Relaxed structures from a DFT study of these cases:
- a P vacancy with added F near the interface of pseudomorphic In0.5Ga0.5As on InP(001)
- a P vacancy near the interface of pseudomorphic In0.5Ga0.5As on InP(001)

They can include metastable forms and reference structures, such as a clean host or a free molecule. Learned potentials proposed many of the starting structures, and made any amorphous part.

A periodic cell (As56FGa24In72P39, charge -2), relaxed in HSE06:
192
Lattice="11.8138 0 0 0 11.8138 0 0 0 35.5036" pbc="T T T"
As 4.376 1.563 0.738
As 10.281 1.561 0.739
As 1.531 4.34 0.738
As 7.436 4.34 0.738
As 4.376 7.468 0.739
As 10.283 7.47 0.737
As 1.529 10.246 0.737
As 7.438 10.248 0.738
In 5.904 -0.001 2.185
Ga 2.95 2.955 2.217
Ga 8.856 2.954 2.216
In 5.903 5.905 2.187
In 11.811 5.906 2.184
Ga 2.949 8.861 2.216
Ga 8.857 8.861 2.216
In 11.81 11.812 2.186
As 1.584 1.472 3.671
As 7.492 1.47 3.672
As 4.296 4.455 3.674
As 10.205 4.454 3.671
As 1.585 7.377 3.672
As 7.491 7.377 3.671
As 4.298 10.361 3.671
As 10.204 10.361 3.673
In 5.892 2.962 5.136
In 11.799 2.965 5.137
In 5.891 8.87 5.136
In 11.798 8.87 5.136
Ga 2.938 0.013 5.156
Ga 8.845 0.012 5.16
Ga 2.937 5.92 5.161
Ga 8.845 5.918 5.156
As 4.298 1.494 6.615
As 10.205 1.496 6.617
As 1.558 4.452 6.618
As 7.468 4.451 6.612
As 4.297 7.404 6.619
As 10.203 7.402 6.613
As 1.56 10.361 6.611
As 7.465 10.357 6.616
In 5.879 0.021 8.109
In 11.789 0.022 8.106
Ga 2.928 2.975 8.087
Ga 8.832 2.978 8.088
In 5.881 5.927 8.105
In 11.784 5.932 8.109
Ga 2.921 8.889 8.087
Ga 8.832 8.881 8.086
As 1.558 1.516 9.56
As 7.461 1.519 9.559
As 4.281 4.45 9.558
As 10.184 4.452 9.563
As 1.546 7.436 9.559
As 7.463 7.421 9.559
As 4.276 10.361 9.564
As 10.187 10.357 9.555
Ga 2.913 0.036 11.044
Ga 8.824 0.032 11.027
Ga 2.91 5.946 11.019
Ga 8.819 5.94 11.041
In 5.868 2.985 11.06
In 11.78 2.989 11.055
In 5.863 8.886 11.054
In 11.766 8.901 11.07
As 4.271 1.509 12.517
As 10.187 1.496 12.496
As 1.54 4.502 12.493
As 7.439 4.49 12.514
As 4.267 7.4 12.497
As 10.174 7.406 12.516
As 1.534 10.403 12.519
As 7.444 10.394 12.491
In 5.859 0.031 14.015
In 11.773 0.069 14.044
Ga 2.9 3.024 13.969
Ga 8.824 2.994 13.952
In 5.834 5.943 14.034
In 11.779 5.96 14.029
Ga 2.894 8.888 13.965
Ga 8.783 8.897 13.967
As 7.45 1.556 15.427
As 10.173 4.447 15.435
As 4.25 10.345 15.43
As 10.17 10.339 15.424
As 1.532 1.622 15.465
As 4.232 4.465 15.493
As 1.558 7.449 15.473
As 7.393 7.476 15.46
Ga 8.815 0.038 16.852
Ga 2.877 0.051 16.85
Ga 8.799 5.965 16.852
In 5.852 2.994 16.961
In 11.798 3.112 17.038
Ga 2.892 5.968 17.015
In 5.744 8.865 17.024
In 11.756 8.907 16.974
As 10.233 1.439 18.312
As 10.246 7.263 18.34
As 1.548 10.453 18.335
As 7.376 10.463 18.307
As 4.308 1.408 18.356
As 7.398 4.577 18.354
As 1.413 4.718 18.568
As 4.165 7.425 18.558
In 8.819 8.879 19.831
In 11.781 0.021 19.88
In 2.885 2.991 19.917
In 8.818 2.967 19.902
In 5.874 0.011 19.953
In 5.842 5.968 19.957
In 2.603 8.921 20.342
In 11.728 6.234 20.359
P 10.342 10.296 21.304
P 1.481 1.443 21.398
P 7.441 1.413 21.388
P 4.59 4.242 21.38
P 10.309 4.341 21.411
P 7.414 7.38 21.395
P 4.488 10.323 21.433
F 2.537 6.678 21.451
In 0.278 8.587 22.131
In 8.928 11.734 22.836
In 6.021 2.831 22.909
In 11.811 2.896 22.856
In 8.917 5.888 22.88
In 5.965 8.848 22.873
In 2.962 11.748 22.889
In 3.288 5.603 23.033
P 10.509 7.434 24.157
P 1.424 10.156 24.171
P 1.5 4.372 24.345
P 4.454 1.426 24.363
P 10.374 1.403 24.354
P 7.429 4.399 24.362
P 4.516 7.354 24.387
P 7.45 10.3 24.362
In 0.008 5.934 25.729
In 2.93 8.848 25.742
In 8.999 8.786 25.719
In 0.074 11.675 25.721
In 2.977 2.897 25.826
In 8.912 2.909 25.803
In 5.945 11.763 25.807
In 5.981 5.872 25.85
P 1.49 1.394 27.26
P 7.414 1.443 27.288
P 4.458 4.398 27.296
P 10.394 4.414 27.255
P 1.504 7.349 27.268
P 7.477 7.368 27.271
P 4.447 10.282 27.263
P 10.381 10.294 27.276
In 0.036 2.911 28.713
In 5.937 2.919 28.75
In 2.975 5.883 28.741
In 8.913 5.869 28.74
In 0.035 8.824 28.737
In 5.951 8.823 28.716
In 2.987 11.769 28.735
In 8.899 11.773 28.73
P 4.445 1.452 30.229
P 10.358 1.46 30.219
P 1.501 4.389 30.22
P 7.419 4.401 30.226
P 4.457 7.369 30.219
P 10.364 7.363 30.236
P 1.508 10.301 30.232
P 7.412 10.303 30.222
In 2.973 2.928 31.709
In 8.885 2.927 31.708
In 0.026 5.875 31.678
In 5.93 5.885 31.672
In 2.982 8.836 31.71
In 8.881 8.835 31.708
In 0.022 11.791 31.671
In 5.931 11.786 31.674
P 1.483 1.44 33.181
P 7.392 1.44 33.178
P 4.45 4.436 33.176
P 10.355 4.433 33.183
P 1.489 7.345 33.179
P 7.39 7.348 33.181
P 4.451 10.343 33.183
P 10.356 10.344 33.177
In 0.01 2.938 34.633
In 5.918 2.939 34.628
In 0.012 8.845 34.626
In 5.918 8.845 34.633
In 2.967 5.892 34.677
In 8.871 5.894 34.678
In 2.964 11.801 34.678
In 8.872 11.8 34.676

A periodic cell (As56FGa24In72P39, charge +1, net moment 1 μB), relaxed in HSE06:
192
Lattice="11.8138 0 0 0 11.8138 0 0 0 35.5036" pbc="T T T"
As 4.378 1.559 0.749
As 10.285 1.558 0.749
As 1.533 4.335 0.749
As 7.439 4.335 0.748
As 4.378 7.465 0.749
As 10.285 7.465 0.749
As 1.532 10.241 0.748
As 7.44 10.242 0.749
Ga 2.956 2.949 2.224
Ga 8.863 2.949 2.224
In 0.003 5.902 2.191
In 5.91 5.901 2.191
Ga 2.956 8.855 2.223
Ga 8.863 8.855 2.224
In 0.003 11.808 2.191
In 5.91 11.809 2.192
As 1.598 1.458 3.675
As 7.505 1.458 3.675
As 4.31 4.444 3.675
As 10.217 4.444 3.675
As 1.598 7.365 3.675
As 7.505 7.365 3.675
As 4.31 10.351 3.675
As 10.217 10.351 3.675
In 0.001 2.953 5.127
In 5.908 2.952 5.126
In 0.001 8.859 5.126
In 5.908 8.859 5.127
Ga 2.954 -0.001 5.152
Ga 8.861 -0.001 5.153
Ga 2.954 5.906 5.153
Ga 8.861 5.906 5.152
As 4.322 1.48 6.611
As 10.228 1.48 6.611
As 1.583 4.431 6.612
As 7.49 4.43 6.61
As 4.321 7.387 6.612
As 10.228 7.387 6.61
As 1.583 10.337 6.61
As 7.49 10.337 6.611
In 0 0.003 8.082
In 5.906 0.003 8.083
Ga 2.953 2.957 8.067
Ga 8.859 2.957 8.068
In 5.906 5.909 8.082
In 11.812 5.911 8.084
Ga 2.953 8.865 8.068
Ga 8.86 8.863 8.067
As 1.59 1.488 9.546
As 7.496 1.489 9.549
As 4.314 4.428 9.548
As 10.218 4.43 9.549
As 1.588 7.398 9.549
As 7.496 7.394 9.546
As 4.312 10.337 9.549
As 10.219 10.337 9.548
Ga 2.951 0.01 11.003
Ga 8.859 0.008 11.002
In 5.906 2.96 11.021
In 11.812 2.959 11.016
Ga 2.95 5.914 10.998
Ga 8.855 5.913 11.003
In 5.907 8.867 11.015
In 11.812 8.872 11.02
As 4.318 1.473 12.49
As 10.226 1.473 12.485
As 1.583 4.451 12.482
As 7.487 4.452 12.491
As 4.317 7.379 12.48
As 10.224 7.38 12.483
As 1.577 10.371 12.49
As 7.488 10.36 12.483
Ga 2.95 2.967 13.921
Ga 8.86 2.962 13.922
Ga 2.952 8.877 13.907
Ga 8.859 8.873 13.914
In 5.907 0.011 13.975
In 11.812 0.026 13.986
In 5.892 5.913 13.973
In 11.805 5.91 13.966
As 1.586 1.545 15.442
As 7.501 1.518 15.422
As 4.299 4.411 15.434
As 10.218 4.41 15.426
As 1.592 7.425 15.403
As 7.498 7.418 15.41
As 4.301 10.319 15.419
As 10.212 10.323 15.419
Ga 2.956 0.028 16.837
Ga 8.861 0.017 16.849
Ga 2.925 5.923 16.836
Ga 8.846 5.907 16.838
In 5.904 2.96 16.921
In 5.915 8.877 16.898
In 11.805 8.855 16.892
In 0.005 3.005 16.96
As 10.282 1.393 18.35
As 7.451 4.526 18.347
As 4.4 7.243 18.34
As 10.238 7.323 18.325
As 1.502 10.457 18.329
As 7.432 10.453 18.34
As 4.356 1.396 18.352
As 1.55 4.596 18.42
In 3.19 9.061 19.704
In 5.922 0.038 19.949
In 2.963 2.964 19.927
In 8.864 2.955 19.907
In 11.683 5.908 19.943
In 8.825 8.874 19.895
In 11.811 0.03 19.97
In 5.935 5.88 19.984
F 0.594 7.516 21.266
P 1.474 1.509 21.411
P 7.39 1.506 21.416
P 4.455 4.396 21.415
P 10.334 4.399 21.446
P 7.386 7.403 21.411
P 4.471 10.332 21.444
P 10.321 10.327 21.372
In 2.96 5.947 22.822
In 2.934 0.003 22.871
In 8.861 0.002 22.875
In 5.904 2.934 22.924
In 0.019 2.953 22.933
In 8.829 5.885 22.887
In 5.93 8.835 22.934
In 11.686 8.854 22.896
P 1.51 4.45 24.34
P 1.486 10.259 24.289
P 4.423 1.443 24.359
P 10.347 1.452 24.356
P 7.386 4.407 24.374
P 10.327 7.326 24.365
P 4.443 7.359 24.364
P 7.404 10.337 24.36
In 2.96 2.943 25.832
In 8.874 2.929 25.846
In 0.026 5.878 25.848
In 2.964 8.829 25.835
In 8.866 8.846 25.845
In 0.014 11.763 25.806
In 5.911 11.795 25.845
In 5.915 5.883 25.854
P 1.48 1.441 27.276
P 7.388 1.459 27.305
P 4.433 4.411 27.308
P 10.349 4.412 27.303
P 1.483 7.369 27.307
P 7.394 7.366 27.307
P 4.43 10.318 27.297
P 10.352 10.318 27.297
In 0.009 2.921 28.771
In 5.913 2.936 28.787
In 2.959 5.889 28.789
In 8.873 5.89 28.788
In 0.008 8.845 28.788
In 5.91 8.844 28.781
In 2.958 11.798 28.78
In 8.87 11.796 28.781
P 4.428 1.467 30.247
P 10.338 1.466 30.246
P 1.484 4.399 30.242
P 7.395 4.409 30.248
P 4.431 7.376 30.249
P 1.488 10.318 30.249
P 7.394 10.315 30.244
P 10.34 7.376 30.252
In 2.959 2.939 31.745
In 8.867 2.939 31.745
In 0.008 5.888 31.707
In 5.914 5.894 31.709
In 2.959 8.848 31.746
In 8.865 8.847 31.746
In 0.006 11.8 31.711
In 5.913 11.8 31.707
P 1.475 1.444 33.197
P 7.382 1.444 33.195
P 4.44 4.44 33.195
P 10.347 4.439 33.196
P 1.475 7.349 33.194
P 7.382 7.351 33.197
P 4.441 10.348 33.196
P 10.346 10.347 33.196
In 5.911 2.943 34.65
In 0.004 8.849 34.649
In 0.004 2.943 34.652
In 2.959 5.897 34.699
In 8.865 5.897 34.699
In 5.911 8.851 34.651
In 2.958 11.804 34.699
In 8.865 11.804 34.699

A periodic cell (As56FGa24In72P40, charge +1), relaxed in r2SCAN:
193
Lattice="11.8138 0 0 0 11.8138 0 0 0 35.5036" pbc="T T T"
As 4.382 1.562 0.791
As 10.289 1.562 0.786
As 1.541 4.328 0.785
As 7.448 4.329 0.785
As 4.382 7.47 0.786
As 10.292 7.466 0.796
As 1.541 10.236 0.785
As 7.446 10.236 0.788
In 0.01 5.895 2.23
In 5.914 5.899 2.224
In 0.006 11.805 2.224
In 5.913 11.805 2.228
Ga 2.959 2.947 2.261
Ga 8.866 2.947 2.26
Ga 2.959 8.854 2.26
Ga 8.866 8.854 2.262
As 1.604 1.456 3.699
As 7.512 1.457 3.699
As 4.306 4.445 3.699
As 10.213 4.443 3.701
As 1.606 7.363 3.7
As 7.511 7.363 3.7
As 4.306 10.351 3.7
As 10.213 10.352 3.7
In 0.001 2.949 5.149
In 5.908 2.95 5.148
In 0.001 8.857 5.148
In 5.907 8.857 5.148
Ga 8.861 -0.001 5.175
Ga 2.955 5.905 5.176
Ga 8.861 5.905 5.176
Ga 2.953 11.812 5.176
As 4.315 1.479 6.622
As 10.221 1.48 6.623
As 1.585 4.431 6.621
As 7.492 4.431 6.622
As 4.314 7.386 6.622
As 10.222 7.386 6.622
As 1.585 10.338 6.622
As 7.491 10.339 6.62
In 5.902 0.002 8.093
In 11.809 0.002 8.092
Ga 2.948 2.957 8.075
Ga 8.855 2.957 8.075
In 5.901 5.908 8.091
In 11.809 5.909 8.093
Ga 2.948 8.863 8.076
Ga 8.854 8.864 8.074
As 1.587 1.491 9.543
As 7.495 1.491 9.545
As 4.3 4.43 9.545
As 10.207 4.429 9.546
As 1.587 7.398 9.546
As 7.492 7.399 9.542
As 4.301 10.336 9.546
As 10.207 10.338 9.544
Ga 2.942 0.009 10.994
Ga 8.85 0.009 10.996
In 5.896 2.961 11.013
In 11.804 2.96 11.014
Ga 2.942 5.914 10.997
Ga 8.846 5.917 10.992
In 5.896 8.867 11.015
In 11.802 8.87 11.011
As 4.303 1.473 12.466
As 10.211 1.473 12.471
As 1.574 4.456 12.47
As 7.479 4.46 12.467
As 4.303 7.379 12.471
As 10.204 7.384 12.462
As 1.573 10.366 12.467
As 7.481 10.364 12.469
Ga 2.939 2.964 13.897
Ga 8.843 2.969 13.893
In 11.79 5.923 13.947
Ga 2.935 8.874 13.894
Ga 8.843 8.874 13.898
In 5.889 0.012 13.955
In 11.799 0.013 13.962
In 5.889 5.918 13.963
As 1.587 1.525 15.395
As 7.486 1.529 15.385
As 4.283 4.41 15.396
As 10.19 4.421 15.386
As 1.57 7.434 15.382
As 7.49 7.432 15.395
As 4.282 10.322 15.388
As 10.192 10.321 15.395
Ga 2.937 0.015 16.817
Ga 8.838 0.025 16.802
Ga 2.912 5.921 16.796
Ga 8.838 5.922 16.814
In 5.888 2.966 16.889
In 11.8 2.986 16.874
In 5.882 8.879 16.88
In 11.795 8.88 16.888
As 4.341 1.396 18.317
As 10.247 1.419 18.284
As 1.522 4.55 18.318
As 7.429 4.546 18.311
As 4.309 7.307 18.278
As 10.255 7.296 18.309
As 1.524 10.456 18.313
As 7.416 10.472 18.292
In 8.83 8.89 19.819
In 5.884 0.021 19.915
In 11.804 0.068 19.873
In 2.931 2.97 19.872
In 8.848 2.974 19.862
In 5.822 5.907 19.857
In 11.791 5.925 19.916
In 2.929 8.872 19.865
P 7.26 7.462 21.27
P 10.3 10.396 21.299
P 1.444 1.529 21.387
P 7.359 1.526 21.369
P 4.412 4.421 21.386
P 10.327 4.431 21.393
P 1.453 7.41 21.393
P 4.404 10.337 21.369
In 8.672 5.904 22.665
In 2.932 0.018 22.832
In 8.841 0.036 22.821
In 0.018 9.01 22.75
In 5.899 2.971 22.877
In 11.784 2.963 22.905
In 2.956 5.929 22.862
In 5.866 8.886 22.862
P 10.017 7.667 23.997
P 4.464 1.431 24.327
P 10.334 1.451 24.349
P 7.398 4.449 24.339
P 4.444 7.373 24.349
P 1.483 10.345 24.347
P 7.378 10.357 24.313
P 1.579 4.344 24.358
F 11.003 6.512 24.734
In 8.874 2.94 25.808
In 5.915 5.897 25.836
In 2.98 8.857 25.81
In 0.01 11.809 25.839
In 5.924 11.803 25.836
In 3.043 2.864 25.852
In 8.788 8.929 25.884
In 0.437 5.482 26.274
P 1.495 1.451 27.324
P 7.404 1.47 27.303
P 4.457 4.413 27.321
P 7.399 7.356 27.321
P 4.449 10.32 27.308
P 10.361 10.323 27.318
P 10.335 4.339 27.397
P 1.566 7.403 27.391
In 5.933 2.935 28.804
In 8.882 5.905 28.834
In 5.925 8.848 28.802
In 11.811 8.846 28.833
In 2.975 11.788 28.807
In 8.872 11.802 28.801
In 0.02 2.862 28.878
In 3.042 5.891 28.874
P 10.334 1.428 30.317
P 4.443 1.469 30.268
P 1.506 4.401 30.277
P 7.411 4.402 30.278
P 4.48 7.39 30.315
P 10.349 7.376 30.297
P 1.503 10.309 30.278
P 7.404 10.317 30.268
In 5.921 11.8 31.737
In 2.977 2.933 31.785
In 8.874 2.938 31.795
In 0.025 5.883 31.75
In 5.946 5.883 31.764
In 2.97 8.847 31.795
In 8.868 8.855 31.789
In 0.025 11.774 31.766
P 1.488 1.439 33.233
P 7.387 1.437 33.233
P 4.452 4.438 33.233
P 10.359 4.439 33.234
P 1.487 7.345 33.235
P 7.401 7.351 33.243
P 10.354 10.337 33.245
P 4.452 10.353 33.232
In 0.015 2.938 34.691
In 5.918 2.937 34.693
In 2.969 5.892 34.745
In 0.012 8.838 34.698
In 5.918 8.85 34.692
In 2.969 11.803 34.747
In 8.87 11.803 34.747
In 8.881 5.895 34.751

A periodic cell (As56FGa24In72P40, charge +1), relaxed in r2SCAN:
193
Lattice="11.8138 0 0 0 11.8138 0 0 0 35.5036" pbc="T T T"
As 4.381 1.555 0.784
As 10.297 1.557 0.785
As 1.545 4.321 0.785
As 7.453 4.322 0.786
As 4.396 7.469 0.797
As 10.295 7.463 0.787
As 1.548 10.237 0.784
As 7.446 10.221 0.796
In 0.014 5.893 2.228
In 5.926 5.895 2.233
In 0.014 11.803 2.23
In 5.916 11.804 2.228
Ga 2.963 2.94 2.263
Ga 8.874 2.94 2.261
Ga 8.87 8.842 2.267
Ga 2.963 8.852 2.263
As 1.61 1.452 3.703
As 7.517 1.452 3.699
As 4.312 4.439 3.698
As 10.22 4.438 3.699
As 1.61 7.36 3.699
As 7.52 7.356 3.708
As 4.311 10.347 3.701
As 10.218 10.345 3.698
In 0.006 2.947 5.153
In 5.913 2.947 5.151
Ga 2.961 5.901 5.176
Ga 8.87 5.898 5.182
In 0.006 8.853 5.151
In 5.913 8.854 5.152
Ga 2.96 11.808 5.18
Ga 8.867 11.807 5.177
As 4.321 1.475 6.623
As 10.227 1.474 6.623
As 1.592 4.428 6.622
As 7.498 4.426 6.623
As 4.321 7.381 6.623
As 10.229 7.381 6.624
As 1.59 10.334 6.622
As 7.498 10.335 6.622
Ga 2.955 2.953 8.078
Ga 8.861 2.952 8.078
In 0.002 5.905 8.097
In 5.908 5.905 8.097
Ga 2.954 8.86 8.077
Ga 8.862 8.859 8.078
In 0.001 11.812 8.096
In 5.909 11.812 8.096
As 1.594 1.488 9.545
As 7.5 1.488 9.546
As 4.307 4.425 9.546
As 10.214 4.425 9.546
As 1.594 7.395 9.545
As 7.501 7.395 9.546
As 4.307 10.332 9.545
As 10.214 10.332 9.546
Ga 2.949 0.005 10.998
Ga 8.856 0.005 10.997
In 5.903 2.957 11.018
In 11.81 2.957 11.017
Ga 2.949 5.912 10.997
Ga 8.856 5.911 10.999
In 5.902 8.864 11.017
In 11.81 8.863 11.018
As 4.31 1.468 12.47
As 10.216 1.469 12.469
As 1.58 4.456 12.468
As 7.487 4.455 12.47
As 4.308 7.376 12.468
As 10.217 7.376 12.471
As 1.581 10.361 12.469
As 7.487 10.364 12.467
Ga 2.944 2.964 13.896
Ga 8.851 2.963 13.899
Ga 2.944 8.87 13.899
Ga 8.85 8.873 13.895
In 5.898 0.009 13.963
In 11.803 0.008 13.961
In 5.895 5.916 13.96
In 11.805 5.915 13.963
As 1.589 1.524 15.388
As 7.497 1.523 15.394
As 4.29 4.411 15.392
As 10.198 4.41 15.394
As 1.589 7.429 15.393
As 7.491 7.435 15.385
As 4.292 10.316 15.393
As 10.196 10.318 15.392
Ga 2.938 0.016 16.808
Ga 8.848 0.016 16.816
Ga 2.938 5.92 16.816
Ga 8.839 5.928 16.801
In 5.893 2.97 16.886
In 11.802 2.965 16.887
In 5.892 8.875 16.891
In 11.797 8.874 16.886
As 4.343 1.396 18.299
As 10.256 1.393 18.31
As 1.524 4.546 18.309
As 7.428 4.561 18.297
As 4.345 7.3 18.309
As 10.242 7.302 18.297
As 1.521 10.461 18.299
As 7.432 10.457 18.308
In 8.847 2.992 19.839
In 2.926 8.881 19.845
In 5.886 0.027 19.898
In 11.8 0.018 19.91
In 2.935 2.967 19.858
In 5.885 5.924 19.909
In 11.774 5.918 19.89
In 8.843 8.882 19.857
P 7.352 1.552 21.336
P 1.417 7.432 21.334
P 4.404 10.346 21.346
P 1.448 1.523 21.371
P 4.415 4.424 21.367
P 10.322 4.426 21.375
P 7.361 7.423 21.366
P 10.325 10.335 21.368
In 2.931 0.022 22.817
In 8.853 0.075 22.768
In 2.877 5.913 22.766
In 8.839 5.928 22.823
In 5.876 8.89 22.82
In 5.894 2.978 22.861
In 11.793 2.973 22.87
In 11.789 8.873 22.861
P 4.321 7.426 24.231
P 7.34 10.444 24.234
P 4.403 1.498 24.317
P 10.308 1.495 24.334
P 1.456 4.46 24.334
P 7.378 4.461 24.344
P 10.309 7.386 24.344
P 1.453 10.367 24.317
In 5.732 5.898 25.654
In 8.87 9.03 25.657
In 5.884 0.039 25.789
In 11.794 0.014 25.8
In 2.939 2.973 25.8
In 8.834 2.957 25.83
In 11.81 5.932 25.83
In 2.914 8.883 25.787
P 7.076 7.687 26.942
P 1.515 1.437 27.273
P 7.385 1.458 27.296
P 10.435 4.334 27.304
P 4.434 4.436 27.29
P 1.493 7.381 27.295
P 4.423 10.345 27.259
P 10.333 10.335 27.29
F 8.148 6.593 27.656
In 0.09 2.863 28.797
In 5.915 2.934 28.755
In 2.959 5.897 28.784
In 0.018 8.851 28.755
In 5.839 8.928 28.834
In 2.969 11.797 28.783
In 8.87 11.808 28.785
In 9.29 5.476 29.221
P 4.444 1.473 30.252
P 10.349 1.46 30.269
P 7.377 4.329 30.343
P 1.508 4.404 30.268
P 4.439 7.366 30.267
P 10.419 7.403 30.338
P 1.493 10.309 30.251
P 7.415 10.314 30.267
In 0.019 11.788 31.731
In 5.919 11.8 31.727
In 2.979 2.934 31.772
In 8.879 2.863 31.845
In 0.089 5.889 31.8
In 5.925 5.907 31.76
In 2.966 8.848 31.769
In 8.86 8.842 31.803
P 1.487 1.437 33.216
P 4.456 4.434 33.227
P 10.363 4.432 33.225
P 7.393 7.344 33.246
P 4.448 10.348 33.216
P 10.363 10.341 33.227
P 7.379 1.396 33.266
P 1.526 7.358 33.265
In 0.021 2.932 34.687
In 5.92 2.937 34.697
In 8.885 5.883 34.75
In 0.016 8.847 34.698
In 5.912 8.855 34.69
In 2.966 11.801 34.735
In 2.993 5.883 34.765
In 8.885 11.774 34.766

A periodic cell (As56FGa24In72P40, charge +1), relaxed in r2SCAN:
193
Lattice="11.8138 0 0 0 11.8138 0 0 0 35.5036" pbc="T T T"
As 4.374 1.575 0.765
As 10.285 1.574 0.76
As 1.537 4.338 0.776
As 7.445 4.338 0.772
As 4.373 7.485 0.76
As 10.284 7.485 0.765
As 1.538 10.245 0.765
As 7.444 10.245 0.775
In 0.003 0.004 2.195
In 5.909 0.007 2.199
Ga 2.959 2.955 2.244
Ga 8.867 2.953 2.24
In 0 5.912 2.2
In 5.907 5.914 2.194
Ga 2.957 8.863 2.24
Ga 8.865 8.861 2.244
As 1.606 1.457 3.685
As 7.514 1.459 3.685
As 4.31 4.456 3.684
As 10.214 4.454 3.684
As 1.606 7.366 3.684
As 7.512 7.364 3.685
As 4.308 10.362 3.683
As 10.216 10.362 3.684
In 0.004 2.956 5.13
In 5.912 2.958 5.13
In 0.004 8.864 5.13
In 5.91 8.864 5.129
Ga 2.956 0.002 5.166
Ga 8.864 0.002 5.166
Ga 2.957 5.91 5.166
Ga 8.862 5.908 5.167
As 4.322 1.485 6.611
As 10.229 1.485 6.612
As 1.592 4.428 6.612
As 7.499 4.428 6.615
As 4.322 7.392 6.612
As 10.229 7.391 6.611
As 1.592 10.335 6.614
As 7.498 10.335 6.612
In 0.003 0.003 8.085
In 5.91 0.003 8.084
Ga 2.957 2.956 8.075
Ga 8.864 2.955 8.076
In 0.003 5.91 8.084
In 5.91 5.91 8.085
Ga 2.957 8.863 8.076
Ga 8.864 8.863 8.075
As 1.6 1.484 9.542
As 7.506 1.483 9.542
As 4.314 4.429 9.541
As 10.222 4.429 9.541
As 1.599 7.39 9.542
As 7.506 7.391 9.542
As 4.315 10.336 9.541
As 10.221 10.336 9.541
Ga 2.957 0.003 11.005
Ga 8.863 0.002 11.006
In 0.003 2.956 11.016
In 5.91 2.956 11.015
Ga 2.957 5.909 11.006
Ga 8.864 5.91 11.005
In 0.003 8.863 11.015
In 5.91 8.863 11.016
As 4.323 1.466 12.471
As 10.229 1.467 12.471
As 1.591 4.446 12.471
As 7.498 4.446 12.469
As 4.323 7.373 12.471
As 10.23 7.373 12.471
As 1.591 10.353 12.47
As 7.498 10.353 12.472
Ga 2.957 2.956 13.915
Ga 8.863 2.957 13.915
Ga 2.956 8.863 13.915
Ga 8.864 8.863 13.915
In 0.004 0.002 13.971
In 5.91 0.003 13.972
In 0.004 5.91 13.972
In 5.911 5.908 13.972
As 1.605 1.51 15.399
As 7.511 1.511 15.399
As 4.31 4.401 15.399
As 10.215 4.403 15.399
As 1.605 7.418 15.399
As 7.513 7.416 15.399
As 4.308 10.309 15.399
As 10.216 10.309 15.399
Ga 2.957 0.003 16.843
Ga 8.864 0.005 16.84
Ga 2.959 5.91 16.84
Ga 8.866 5.911 16.843
In 0.001 2.955 16.908
In 5.908 2.953 16.912
In 0.003 8.863 16.91
In 5.909 8.861 16.908
As 4.367 1.378 18.323
As 10.278 1.378 18.319
As 1.542 4.533 18.312
As 7.449 4.533 18.315
As 4.368 7.289 18.32
As 10.279 7.289 18.323
As 1.542 10.44 18.32
As 7.449 10.44 18.312
In 2.946 2.956 19.894
In 8.862 2.959 19.892
In 0.014 5.912 19.945
In 5.912 5.91 19.944
In 2.955 8.866 19.9
In 8.865 8.875 19.894
In 5.91 11.807 19.946
In 0.005 0.003 19.951
P 1.469 1.505 21.388
P 7.382 1.496 21.369
P 4.431 4.413 21.368
P 10.357 4.409 21.368
P 1.477 7.412 21.387
P 7.378 7.421 21.368
P 4.44 10.314 21.388
P 10.347 10.322 21.387
In 8.871 5.919 22.829
In 2.957 0.005 22.864
In 8.878 0.028 22.869
In 11.793 2.945 22.91
In 5.904 2.951 22.872
In 2.979 5.924 22.869
In 5.896 8.841 22.91
In 0.003 8.865 22.904
P 4.43 1.478 24.341
P 1.484 4.443 24.312
P 7.392 4.445 24.259
P 10.332 7.38 24.34
P 1.485 10.351 24.345
P 7.391 10.351 24.311
P 10.3 1.508 24.375
P 4.459 7.347 24.374
In 11.803 0.021 25.821
In 2.928 2.956 25.821
In 0.032 5.918 25.821
In 2.971 8.852 25.82
In 8.867 8.896 25.82
In 5.906 11.792 25.821
In 8.78 3.043 25.917
In 5.993 5.832 25.917
P 7.386 1.399 27.297
P 1.479 1.466 27.298
P 4.351 4.438 27.296
F 7.388 4.437 27.302
P 10.426 4.436 27.296
P 1.478 7.408 27.297
P 7.385 7.473 27.297
P 4.417 10.344 27.296
P 10.358 10.343 27.296
In 5.994 3.043 28.698
In 8.779 5.825 28.699
In 2.971 0.02 28.797
In 0.031 2.955 28.79
In 2.928 5.917 28.791
In 5.905 8.896 28.79
In 11.8 8.851 28.795
In 8.867 11.79 28.791
P 4.465 1.529 30.214
P 10.295 7.36 30.214
P 1.484 10.334 30.248
P 10.332 1.493 30.252
P 1.484 4.429 30.281
P 7.391 4.426 30.34
P 4.429 7.397 30.251
P 7.391 10.336 30.282
In 0.002 0.006 31.706
In 5.896 0.032 31.699
In 2.98 2.946 31.739
In 5.902 5.921 31.74
In 11.79 5.927 31.699
In 8.875 8.841 31.739
In 2.955 8.865 31.748
In 8.87 2.95 31.784
P 7.378 1.448 33.226
P 1.479 1.459 33.203
P 4.43 4.458 33.223
P 10.356 4.462 33.224
P 1.467 7.364 33.203
P 7.382 7.374 33.225
P 4.44 10.372 33.202
P 10.345 10.361 33.202
In 2.955 0.003 34.707
In 0.014 2.957 34.66
In 5.911 2.961 34.663
In 2.944 5.911 34.714
In 8.861 5.909 34.717
In 0.004 8.867 34.654
In 5.908 8.877 34.66
In 8.863 11.805 34.714
